Calculated properties

r2SCAN+rVV10 predicts that the reaction MoOCl4 → MoOCl3* + Cl* at a full inhibitor layer of trimethoxy(propyl)silane (bound by Si(nPr)(OMe)3 → SiC5H13O2* + CH2O* + ½ H2; 2.0 per nm²) on clean W(110) (1.48 nm² cell) (remark: the inhibitors move aside, over an unknown barrier) has a partial charge of the reacting W atom at the transition state from Bader analysis of -0.01 e, a partial charge of the reacting Mo atom at the transition state from Bader analysis of 2.12 e and a partial charge of the reacting Cl atom at the transition state from Bader analysis of -0.67 e.